Computed values

Q: What does LDA on r²SCAN+rVV10 geometries give for a t-Hf0.5Zr0.5O2 (101) slab in vacuum (P42/nmc, 6 cation layers) (indexed on a 3.6 × 3.6 × 5.2 Å cell, Hf and Zr in alternate planes, 1×2 cell, bare, doped with 2 La for Hf and 1 O vacancy per 90 Å² cell, dopants in the outermost cation layer at the face with the lower vacuum level before doping) (remark: not checked against measurements)?
A: The solution energy (taking up hexagonal La2O3 and giving off monoclinic HfO2) is -1.509 eV per La and the change on doping in the vacuum-level step (face with the higher vacuum level before doping minus face with the lower vacuum level before doping) is 0.65 eV.

Task: estimate the r²SCAN on r²SCAN+rVV10 geometries result for an isolated slab with 6 metal-atom layers built from bulk P21/c ZrO2 in the (001) orientation (p(2×1), clean surfaces, 1 substitutional La at Zr sites with 1 F at O sites per 54 Å² cell, dopants in the middle of the film) (remark: not checked against measurements).
Answer: solution energy (taking up hexagonal La2O3 and HF and giving off monoclinic ZrO2 and H2O) -0.689 eV per La and magnitude of the change on doping in the vacuum-level step 0.00 eV